Computed values

Calculations on Rb2NaCeBr6 [No. 14] with HSE06 yield a calculated E_gap of 4.83 eV.

With r2SCAN, we obtain for CaIrZnSn [No. 12] a Fermi-level DOS projected onto Ca 3d orbitals (per eV per Ca atom) of 0.34, a Fermi-level DOS projected onto Ir 5d orbitals (per eV per Ir atom) of 0.48, a Fermi-level DOS projected onto Zn 3d orbitals (per eV per Zn atom) of 0.015, a Fermi-level DOS projected onto Sn 5s orbitals (per eV per Sn atom) of 0.056 and a Fermi-level DOS projected onto Sn 5p orbitals (per eV per Sn atom) of 0.51.

Calculations on KTaCl2F4 [No. 132] with HSE06 yield a calculated E_gap of 5.75 eV.

Calculations on Na6BeS4 [No. 186] with r2SCAN yield a formation energy relative to the convex hull of 5 meV atom⁻¹, an atomization energy per atom of 3.28 eV atom⁻¹ and a density ρ of 2.06 g/cc.